Simulation summary

According to r2SCAN+rVV10, a (11-20) slab of rhombohedral Fe-Pt-Au compound FePt₂Au in R-3m, no. 166 (6.9-Å-thick slab) has a workfunction of 4.89 eV.